a-Al2O3 slab with 7.2 surface OH per nm², full inhibitor layer of 2,2,6,6-tetramethyl-3,5-heptanedione (enol) (bound by Hthd + OH* → C11H19O2* + H2O), 1.11 nm² cell, 1.8 molecules per nm² by optB88-vdW//r2SCAN+rVV10 (remark: r2SCAN+rVV10 missed its lab check on layers' densities and losses; one patch of a glass that a learned potential made; the slab has a lower form) → mean reaction energy, ΔE_rxn, per molecule -1.12 eV, reaction energy of putting back the most weakly held molecule -1.16 eV